DFT results

Within GGA-PBEsol, IrS₂Tl (P6₃/mmc) is found to have a computed energy gap of 0.00 eV.